Simulation summary

1. crystalline CuIr gate on amorphous HfSiO4: r2SCAN meta-GGA (remark: a learned potential made the glass) separated-electrode WF 5.219 eV, W_sep (unrelaxed) 0.735 J m-2
2. ZnO (10-10) with a NbGa3 overlayer: r2SCAN meta-GGA interfacial energy σ 1.07 J m-2
3. ZrNi2Si2 on β-Ga2O3(001): r2SCAN with HSE06 band edges (remark: this method failed its lab check) Schottky barrier height for electrons 0.24 eV, Schottky barrier height for holes 3.94 eV
4. P6/mmm NbAu2(11-20) on Pnnm In4Se3(010): r2SCAN+rVV10 (remark: this method failed a lab check: work of separation) work of interfacial separation 0.95 J m-2